DFT results

According to r2SCAN, Ti2AgC (space group R-3m) has a mean net atomic charge of Ti from Bader analysis of 1.48 e, a mean net atomic charge of Ag from Bader analysis of -0.85 e and a mean net atomic charge of C from Bader analysis of -2.10 e.
At the r2SCAN level, orthorhombic Sn₂Mg₅La (space group No. 71) shows a mean net atomic charge of La from Bader analysis of 1.34 e and a mean net atomic charge of Sn from Bader analysis of -3.08 e.